Computed values

When KRbLaYTe4 (P2/m) is calculated with DFT-LDA, the volume is 35 Å³ per atom.